{"formula": "Li5Zn", "sg": "P-62m", "xc": "GGA-PBE", "D(E) averaged from about 0.4 eV below to about 0.4 eV above EF [states/eV per atom]": 0.411, "G_Hill [GPa]": 8.72, "isotropic Young's modulus in the Voigt–Reuss–Hill (VRH) scheme [GPa]": 22.82, "maximum zone-centre phonon frequency ω_max of the modelled cell [1/cm]": 369.2, "ħω_p (directional average) [eV]": 5.779, "intraband plasma energy for polarisation parallel to the basal plane [eV]": 5.448}
{"formula": "InAlN2", "sg": "Pmn2_1, orthorhombic", "case": "neutral In self-interstitial, vs. pure elements, 32 atoms/cell", "xc": "PET-OMat-S (machine-learned potential)", "formation enthalpy [eV]": 7.0}
{"formula": "ZrSnS4", "sg": "P2/m, monoclinic", "case": "isolated sheet, number of layers: 1", "xc": "PW91", "calculated VBM–CBM gap [eV]": 0.2}
{"formula": "(11-20) ScAlN2 surface", "sg": "R-3m, rhombohedral", "case": "9.2-Å-thick slab", "xc": "GGA-PBE", "ionisation energy [eV]": 3.8}
{"formula": "Ti8Mn4BeOs3", "sg": "Pm-3m, cubic", "xc": "GGA-PBE", "bulk modulus B0 [GPa]": 191}
{"formula": "(001) Cu4TiS4 surface", "sg": "I-42m, tetragonal", "case": "15.7-Å-thick slab", "xc": "GGA-PBEsol", "surface energy per unit area [J/m2]": 0.3}
{"formula": "Hg2Zn3S4Se", "sg": "R3m", "case": "(11-20) surface, 7.9 Å film", "xc": "HSE", "calculated lowest direct bandgap [eV]": 2.326}
{"formula": "Bi2Sb2S3Te3", "sg": "Cm", "xc": "PBE+D3(BJ)", "harmonic mean of the directional hole effective masses [m_0]": 0.199}